| crystal | symmetry | functional | elongation of the equilibrium shape | flatness of the equilibrium shape | share of the equilibrium shape on its main form of face [%] | mean surface energy of the equilibrium shape [J/m²] | formation energy of a 5 nm particle [eV per atom] | sphericity of the equilibrium shape |
|---|---|---|---|---|---|---|---|---|
| SrIn4 | I4/mmm | r²SCAN+rVV10 | 1.08 | 1 | 56 | 0.604 | -0.267 | 0.94 |